Computed values

At the HISS level, neutral antisite Hf on the Ta sublattice (HfTa) in hexagonal TaHfB4 (space group P6/mmm, hexagonal) (54-atom simulation cell) shows an electronic density of states near the Fermi level (within about 0.4 eV) of 0.178 states/eV per atom. At the DFT (r2SCAN) level, Si substituting for Ga (SiGa) in hexagonal GaIr3Y2 (space group P6_3/mmc, hexagonal) (1/6 substitution) shows a substitution energy of -0.71 eV. According to DFT-LDA, monoclinic Bi6Se2S4Te3 (space group Cm, monoclinic) has an average electron effective mass of 0.16 m_e. At the DFT (r2SCAN) level, the tetragonal Ir8Mo(100) surface (space group I4/mmm, tetragonal) (film thickness 8.1 Å) shows an E_vac − E_F of 4.78 eV. At the MACE-MPA-0 (machine-learned potential) level, orthorhombic In6Pt2PrLaMg2 (space group Pmm2, orthorhombic) shows a formation energy of -0.59 eV/atom. At the hybrid DFT (HSE06) level, the orthorhombic Au2SrSiSe4(010) surface (space group I222, orthorhombic) (film thickness 11.6 Å) shows a calculated lowest direct band-gap energy E_dir of 2.210 eV. According to DFT (PBEsol), a neutral Ti monovacancy (VTi) in tetragonal NbTaTi2C4 (space group I4/mmm, tetragonal) (32-site supercell, all Δμ = 0 relative to the elemental phases) has an E_form of 6.87 eV. At the DFT (r2SCAN) level, Sc5CNCl7 (space group Cm) (middle pair) shows a minimum N–N separation of 3.498 Å. At the r2SCAN+SOC level, a neutral Hf vacancy in Hf2Pt9Ga (space group P4/mmm) (24-atom cell, from the pure elements) (remark: doubtful: it includes the strain energy of another functional's geometry) shows an E_form of 5.56 eV. According to B1WC, monoclinic Hg3Zn5Se4Te4 (space group Cm, monoclinic) (remark: doubtful: it includes the strain energy of another functional's geometry) has an alloy formation enthalpy from the P3m1 parent compounds Zn2SeTe and Hg2SeTe of 16.95 meV atom⁻¹. According to DFT (r2SCAN), monoclinic TiPbO3 (space group C2/m, monoclinic) has a smallest interatomic separation of 1.816 Å. At the DFT (r2SCAN) level, orthorhombic GaNi3Y4 (space group Pmm2, orthorhombic) shows an atomic volume of 20.9 Å3/atom. At the vdW-DF2 level, Ni substituting for Cu (NiCu) in tetragonal CuRh5Sc2B2 (space group P4/mbm, tetragonal) (1/4 substitution) (remark: doubtful: it includes the strain energy of another functional's geometry) shows a substitution energy of 0.26 eV. At the optB88-vdW level, Sb substituting for Te (SbTe) in monoclinic Mg3Se2Te (space group Cc, monoclinic) (1/8 substitution) shows a total magnetization of the cell of 1.001 μ_B and a maximum local spin moment of 0.247 μ_B. According to r2SCAN+rVV10+SOC, the (110) surface of CaPtAs (space group Pmc21) (3.9 Å film) has a CBM depth below vacuum of 2.28 eV. At the hybrid DFT (HSE06) level, the tetragonal Cu3Ni4Ti(100) surface (space group I4/mmm, tetragonal) (film thickness 7.3 Å) shows an electronic density of states near the Fermi level (within about 0.2 eV) of 0.321 states/eV per atom. At the DFT (r2SCAN) level, the tetragonal Mo2GeSi3(110) surface (space group P4mm, tetragonal) (film thickness 6.8 Å) shows a calculated E_g of 0.00 eV. At the HISS level, a sheet of monoclinic Sn4ZrS10 (space group C2/m, monoclinic) (2 ML) (remark: doubtful) shows an average electron effective mass of 0.98 m_e. At the r2SCAN+SOC level, Ta substituting for Sc (TaSc) (next to 4 In and 8 Sc) in tetragonal GaInSc6 (space group P4/mmm, tetragonal) (1/24 substitution) shows an electronic density of states near the Fermi level (within about 0.4 eV) of 1.288 states/eV per atom. At the N12-SX level, the monoclinic AgLaCaSe3(010) surface (space group P2_1/m, monoclinic) (film thickness 8.3 Å) shows a calculated lowest direct band-gap energy E_dir of 3.051 eV. According to r2SCAN+SOC, Mg substituting for Al (MgAl) in beta1-AlCu3 (1/8 substitution) (remark: doubtful) has a substitution energy of 0.58 eV. At the PET-MAD-S 1.6 (machine-learned potential) level, the orthorhombic InPd2(010) surface (space group Pnma, orthorhombic) (film thickness 10.4 Å) shows an E_surf of 1.35 J/m². According to DFT (r2SCAN), Sc3Zr (space group P4/mmm) has an electronic density of states near the Fermi level (within about 0.2 eV) of 1.477 states/eV per atom and a mean magnitude of the group velocity on the Fermi surface of 2.301 10⁵ m/s. According to SOGGA, rhombohedral Rh3Ca2As (space group R-3m, rhombohedral) has an electronic density of states near the Fermi level (within about 0.4 eV) of 0.578 states/eV per atom.